Simulation summary

crystal; symmetry; method; density of states within about 0.4 eV of the Fermi level [states/eV per atom]
Zr₅C₂N₃; R3̄m; DFT (r2SCAN); 0.242